[rev-vdW-DF2] Sr₄Ag(001) surface (I4/m), thickness t = 6.0 Å: work function φ = 2.74 eV
[optPBE-vdW] Y₆RuGa₂(101̄0) surface (P6̄2m), thickness t = 6.7 Å: work function φ = 3.24 eV
[r2SCAN meta-GGA] RuB (P6̄m2), Zn(Ru), with 25% zinc: N(E) within ~0.4 eV of EF = 0.248 states/eV per atom
[r2SCAN meta-GGA] Zr₂TiSe₆, two-dimensional (2D) nanosheet: conduction band minimum below the vacuum level = 5.29 eV
[HSE06 hybrid DFT] Ta₄Ru(100) surface (I4/m), thickness t = 7.2 Å (remark: doubtful: it includes the strain energy of another functional's geometry): E_surf = 3.03 J/m²
[DFT (PBEsol)] V3Cr3Ge2 (R32), (10-10) surface, 5.6 Å film (remark: doubtful): E_surf = 2.91 J/m²
[HSE06 hybrid DFT] LiNi2Cu9 (P-3m1): formation energy from the elements = 0.02 eV atom⁻¹
[HSE06 hybrid DFT] Ca₂ScPd₃, (101)-cut slab, film thickness ~10 Å, plane indexed on the ordered lattice: work function φ = 3.27 eV
[optB88-vdW] ZrTiPt2Pd4 (P4/mmm) (remark: doubtful: it includes the strain energy of another functional's geometry): excess enthalpy over a mechanical mixture of P4/mmm ZrPtPd₂ and P4/mmm TiPtPd₂ = 5.025 meV/atom
[DFT (PBEsol)] CdZn₃S₃Se (Cm): formation energy from the elements = -0.73 eV atom⁻¹
[GFN1-xTB (tight binding)] 1T-NbS₂ (P3̄m1), C(S), with 12.5% carbon (remark: doubtful: it relaxed to a cell whose proportions differ from the given one's by over 8%): N(E) within ~0.4 eV of EF = 0.819 states/eV per atom
[PET-MAD-S 1.6 (machine-learned potential)] BaGa₂Ge₂(010) surface (Cmcm), thickness t = 10.7 Å: E_surf = 0.77 J/m²
[r2SCAN meta-GGA] HfPtSi(010) surface (P2₁/m), thickness t = 7.8 Å: work function φ = 4.55 eV
[r2SCAN meta-GGA] FrAuCl₃ (I4/mmm): calculated width of the largest electronic gap close to EF = 1.823 eV, calculated highest occupied to lowest unoccupied eigenvalue gap = 0.972 eV
[DFT (PBEsol)] Hf₂GeN(112̄0) surface (P6₃/mmc), thickness t = 8.0 Å: N(E) within ~0.2 eV of EF = 0.431 states/eV per atom
[r2SCAN+D3(BJ)] TaPt2Se4STe (Cm): avg. distance from Se to its 3 NNs = 2.562 angstrom, avg. distance from S to its 3 NNs = 2.465 angstrom
[DFT (PBEsol)] VMo₄(100) surface (C2/m), thickness t = 18.9 Å: N(E) within ~0.2 eV of EF = 0.686 states/eV per atom
[DFT (PBEsol)] Cu₄In₃Sn (Pmm2), In(Sn)⁰, 32 atoms per supercell: N(E) within ~0.4 eV of EF = 0.307 states/eV per atom
[HISS] Mo2P3 (C2/m): calculated band gap Eg = 0.00 eV
[optB88-vdW] HfTiP (P31m), V(Ti)⁰, 27 atoms per supercell: N(E) within ~0.4 eV of EF = 0.594 states/eV per atom
[DFT (PBEsol)] Y₅Ag(110) surface (P4/mmm), thickness t = 7.5 Å: E_surf = 1.04 J/m²
[HSE06 hybrid DFT] Ba₂PbB₆O₁₂ (R3̄), V(B)⁰, 42 atoms per supercell: calculated width of the largest electronic gap close to EF = 2.114 eV, calculated highest occupied to lowest unoccupied eigenvalue gap = 2.114 eV, cell spin magnetic moment = 1 Bohr magnetons, largest on-site spin moment = 0.560 Bohr magnetons
[HSE06 hybrid DFT] KNa2VSe4 (I-42m), (100) surface, 3.7 Å film: ionization potential (IP) = 5.86 eV
[optB86b-vdW] δ-Cr, Pd(Cr) (12-fold site), sublattice concentration 1/32 (remark: doubtful: it includes the strain energy of another functional's geometry): substitution energy = 0.49 eV